{"formula": "CsTl2HgCl5", "sg": "I4/mcm", "xc": "r2SCAN+rVV10", "mean Cs Bader volume [Å³]": 35.5, "mean Tl Bader volume [Å³]": 29.2, "mean Hg Bader volume [Å³]": 23.5, "mean Cl Bader volume [Å³]": 30.3}
{"formula": "Ag12GaAl6", "sg": "R-3", "xc": "r2SCAN", "mean Ag Bader volume [Å³]": 18.6, "mean Ga Bader volume [Å³]": 15.6, "mean Al Bader volume [Å³]": 12.4}
{"formula": "BaCuZn2", "sg": "R-3m", "xc": "r2SCAN", "mean Ba Bader volume [Å³]": 31.7, "mean Cu Bader volume [Å³]": 21.1, "mean Zn Bader volume [Å³]": 20.5}
{"formula": "Zr6Zn5Ga", "sg": "Immm", "xc": "r2SCAN", "mean Zr Bader volume [Å³]": 16.9, "mean Zn Bader volume [Å³]": 19.5, "mean Ga Bader volume [Å³]": 22.1}